Calculated properties

formula	system	method	effective coordination number of O	mean bond length of O [Å]
Pca2₁ Hf₀.₅Zr₀.₅O₂ with 6.25% Ga on cation sites, compensated by vacancies on 1.56% of O sites	film orientation (001), 0% biaxial strain, Hf₁₅Zr₁₅Ga₂O₆₃ simulation cell, one quasi-random structure	r2SCAN+rVV10	3.3	2.122